Simulation summary

LDA run on Ag5Cu (P-3m1, No. 164), (11-20) surface, 8.5 Å film (remark: doubtful) finished: E_vac − EF = 4.65 eV